Simulation summary

According to r2SCAN+rVV10, the band of the bend of OH bonded to Hf and Si (one mode per cell) at the reacting site after the step Hf-O-H* + TiCl4 → Hf-O-TiCl3* + HCl (earlier: HfCl4 binds at O-H and loses Cl as HCl, then H2O replaces the grafted group's Cl with OH, releasing HCl (three times)) on α-cristobalite SiO2(101) with 4.9 single silanols per nm² (1.6 nm² cell) (remark: not checked against measurements; the product may have lower forms) has an IIR per cell (E ⊥ surface) of 130 km/mol.